DFT results

crystal, method, result
SrMg2Sb2(0001) on Sb2TeSe2(0001), r2SCAN+rVV10, work of separation 0.386 J/m²; shortest distance across 3.10 Å
KHoS2(10-11) on Si(100), r2SCAN+rVV10, work of separation 1.05 J/m²; shortest distance across 2.21 Å; interface dipole -2.15 eV